Computed values

gaseous Sn(OH)(dmamp) (name: (1-dimethylamino-2-methyl-2-propoxo)(hydroxo)tin) was studied in ωB97X-D3(BJ), where its length of the shortest bond between central Sn and ligand O equals 2.009 Å, its longest Sn–O distance from the central atom to a ligand equals 2.027 Å, its Sn–N interatomic distance equals 2.368 Å, its smallest N–Sn–O bond angle equals 75 °, its maximum N-Sn-O angle equals 83 ° and its O-Sn-O bond angle equals 97 °.